Crystal & Symmetry & Case & Method & Remark & Result \\
\hline
amorphous SiO2 with 2.1 OSiMe3 and 2.1 OH per nm² & - & surface O atom (bonded to H and Si, and to Mo of the adsorbate; donating an H bond to O; 3.0 Å below the adsorbate-free surface's top heavy atom) beside intact adsorbed MoF6, coverage 0.69 per nm² & HSE06 ΔSCF on r2SCAN+rVV10 geometries & its lab check passed, but had no case like this; one small patch, and a learned potential made the glass; the surface is metastable, as it has a lower form; at best metastable, as a reacted form is lower & O 1s core-level binding energy (CLBE, from the surface's pre-adsorption vacuum level, aligned to one measured peak) 538.51 eV; O 1s core-level shift with respect to the substrate line 0.96 eV \\
beta-Si3N4 & - & Ag interstitial, charge 0, spin 1/2, about C3h symmetry, nucleus: N with 3 Si at 1.73 to 1.74 Å, 5.98 Å from the atom with the most spin, mean of 6 alike & hybrid DFT (HSE06) & - & ¹⁴N Fermi contact hyperfine constant 1.17 MHz; ¹⁴N dipolar HFCC A_dip (A∥ = A_iso + 2A_dip) 0.07 MHz; e²Qq/h (¹⁴N) -2.36 MHz; η_EFG 0.08; spin density integrated over the atom's Voronoi cell 0.002 electrons; p-orbital spin population in the atom's PAW sphere 0.001 electrons \\
BaTiO3 & P4mm & tetragonal perovskite structure, shear on the (011) plane in the [100] direction, all other stress components relaxed & DFT (r2SCAN) & in r2SCAN the structure is unstable, or nearly so, even before it's strained & ε_⊥ (normal to the slip plane) at shear strain γ = 14% 3.5 %; ε_⊥ (normal to the slip plane) at shear strain γ = 15.8% 5.3 %; ε_⊥ (normal to the slip plane) at shear strain γ = 17.5% 7.3 %; ε_⊥ (normal to the slip plane) at shear strain γ = 21% 11.8 % \\
interstitially incorporated Mn in amorphous Si3N4 & - & ground-state site in each structural model, averaged over models & DFT (r2SCAN) & not checked against measurements; a learned potential made the glass; the guest binds to a flaw of the glass in some cells & (2+/+) defect level above the top of the valence band 1.37 eV; (+/0) defect level above the top of the valence band 1.43 eV \\
interstitial O near the interface of amorphous Al2O3 on amorphous InGaZnO4 & - & 6.0 Å into the amorphous InGaZnO4 from interface 2, bonded to 2 O at charge +2, bonded to 1 Ga + 3 In + 1 Zn at charge -2 & DFT (r2SCAN) & one site in one model; the glass itself may hold the carrier; includes a wider rearrangement of the stack; the defect moves or rebonds away from this site; not converged with the cell's size; the same calculation in HSE06 missed its lab check & +2/0 trap level above the valence band edge of amorphous InGaZnO4 0.24 eV; 0/-2 trap level above the valence band edge of amorphous InGaZnO4 0.84 eV \\
amorphous InGaZnO4 bearing 6.9 OH groups per square nanometer & - & surface Ga atom (bonded to 4 O, and to F of the adsorbate; 1.1 Å below the adsorbate-free surface's top heavy atom) beside the adsorbed product of the step O-H* + O-MoF5* → (O)2MoF4* + HF (earlier: MoF6 binds at O-H and loses F as HF), surface coverage 0.86 nm⁻² & r2SCAN ΔSCF on r2SCAN+rVV10 geometries & its lab check passed, but had no case like this; one small patch, and a learned potential made the glass; the surface is metastable, as it has a lower form; the product may have lower forms & Ga 2p3/2 core-level shift with respect to the substrate line 0.83 eV; Ga 2p3/2 initial-state shift vs. the substrate line 0.31 eV; ΔBE_final(Ga 2p3/2) vs. substrate peak 0.52 eV \\
amorphous In-Zn oxide (In:Zn = 5:1) & - & In atom (bonded to 6 O; 3.07 Å from the defect) at an O vacancy holding two H (charge 0; as two H on metals; the missing O was bonded to 3 In; nearest metals In at 1.8 Å, In at 2.3 Å, In at 2.4 Å, In at 3.1 Å and In at 3.3 Å) & DFT (r2SCAN) & not checked against measurements; a learned potential made the glass; with the core hole its sign may differ & initial-state In 1s binding energy relative to the average for indium in the defect-free film -0.02 eV; change in the atom's initial-state In 1s binding energy on introducing the defect 0.03 eV \\
a-In-Zn-O (cation ratio In:Zn = 1:2) & - & Zn atom (neighbours O at 1.93, 2.00 and 2.11 Å; H at 1.59 Å; nearest metal Zn at 2.68 Å; 1.59 Å from the defect) at interstitial H (charge -1; as H on metal; nearest metals Zn at 1.6 Å, Zn at 1.9 Å, In at 2.2 Å, Zn at 3.0 Å and In at 3.4 Å) & DFT (r2SCAN) & such values missed their lab check; a learned potential made the glass; usually not the lowest form at this charge; the sign means little, as η is near 1 & QCC C_Q for Zn-67 24.7 MHz; quadrupolar asymmetry 0.93 \\